Compound, Case, Functional, Remark, Mole fraction (at the temperature where the vapor pressure is 1 Torr)
gaseous Cu4(C3H9O3P)4(O2CCF3)4 in the saturated vapor over solid Cu4(C3H9O3P)4(O2CCF3)4 (C3H9O3P has SMILES COP(OC)OC), "crystalline molecular solid, P-1, 2 formula units per primitive unit cell, crystallographic disorder removed in the model", rev-vdW-DF2, "this method missed its lab check on differences between like compounds; melting and decomposition are ignored; this method overstates metal-organics' vapor pressures, on average over tenfold; this functional's sublimation energies depend on the pseudopotentials", 5.5e-05